Simulation summary

Q: What does HSE06 give for CaTe2O5 [P2_1/c]?
A: The electronic permittivity is 3.40, the refractive index is 1.84, the birefringence is 0.160, the reflectance below the gap is 0.088 and the electronic polarisability is 14.5 Å³ per formula unit.

Q: What does HSE06 give for HfIn2MgO6 [R3]?
A: The electronic permittivity is 3.86, the refractive index is 1.97, the birefringence is 0.054, the reflectance below the gap is 0.106 and the electronic polarisability is 14.1 Å³ per formula unit.

Q: What does HSE06 give for SrGeSe2 [Pmc2_1]?
A: The electronic permittivity is 9.16, the refractive index is 3.03, the birefringence is 0.700, the reflectance below the gap is 0.253 and the electronic polarisability is 18.0 Å³ per formula unit.

Q: What does r2SCAN and r2SCAN+rVV10 give for Sn(SCN)F [Pnma]?
A: The electronic permittivity is 4.02, the refractive index is 2.00, the birefringence is 0.204, the reflectance below the gap is 0.112, the electronic polarisability is 11.6 Å³ per formula unit and the highest polar longitudinal frequency is 2176 cm-1.

Q: What does HSE06 give for WZn2SrN4 [I-42m]?
A: The electronic permittivity is 6.01, the refractive index is 2.45, the birefringence is 0.039, the reflectance below the gap is 0.177 and the electronic polarisability is 16.2 Å³ per formula unit.

Task: estimate the r2SCAN result for ZnSbF5 [P2_1/c].
Answer: electronic permittivity 2.71, ionic permittivity 7.90, refractive index 1.65, birefringence 0.059, reflectance below the gap 0.060 and electronic polarisability 8.48 Å³ per formula unit

Q: What does HSE06 give for YLaO2Te [I4mm]?
A: The electronic permittivity is 6.05, the refractive index is 2.46, the birefringence is 0.246, the reflectance below the gap is 0.178 and the electronic polarisability is 15.6 Å³ per formula unit.

Q: What does r2SCAN+U give for PdCoAgO4 [Imma]?
A: The electronic permittivity is 11.4, the ionic permittivity is 3.55, the refractive index is 3.38, the birefringence is 0.449, the reflectance below the gap is 0.295 and the electronic polarisability is 14.6 Å³ per formula unit.